DFT results

formula & case & theory & mean distance from C to 2 Ga neighbours (for the defect's C) [Å] \\
\hline
monoclinic gallium sesquioxide & defect pair of an oxygen vacancy and carbon at the oxygen position, charge state -2, on 4-fold and 3-fold coordinated O sites, C1 symmetry & HSE06 at r²SCAN's lattice & 1.903 \\